DFT results

We ran DFT-r2SCAN on Cs$_{4}$F$_{3}$Br (Pmmm, #47) (remark: doubtful) and found that its harmonic mean of the directional hole effective masses is 1.083 m_0.
We ran MS1 on MgCs$_{2}$Br$_{2}$Cl$_{2}$ (I4/mmm, #139) and found that its harmonic mean of the directional hole effective masses is 2.171 m_0 and its mixing energy relative to Cs$_{2}$MgCl$_{4}$ and Cs$_{2}$MgBr$_{4}$ in the I4/mmm structure is -10.92 meV per atom.
We ran HSE12s on Sn$_{2}$HfS$_{4}$Se$_{2}$ (C2/m, #12) (remark: doubtful) and found that its harmonic mean of the directional hole effective masses is 0.698 m_0.
We ran r2SCAN+D3(BJ) on HgCd$_{4}$Se$_{2}$Te$_{3}$ (R3m, #160) and found that its harmonic mean of the directional hole effective masses is 0.138 m_0.
We ran SOGGA on Bi$_{2}$SrBa$_{3}$S (Immm, #71) (remark: doubtful) and found that its harmonic mean of the directional hole effective masses is 0.419 m_0.
We ran DFT-r2SCAN on GaIn$_{4}$P$_{4}$As (Imm2, #44) and found that its harmonic mean of the directional hole effective masses is 0.175 m_0.
When Sn2PtS6 (C2/m) is calculated with r2SCAN+D3(BJ) (remark: doubtful), the harmonic mean of the directional hole effective masses is 0.844 m_0.
We ran r2SCAN+D3(BJ) on a two-dimensional (2D) nanosheet of ScTeI (Pmmn, #59) (layer count 3) and found that its harmonic mean of the directional hole effective masses is 0.258 m_0.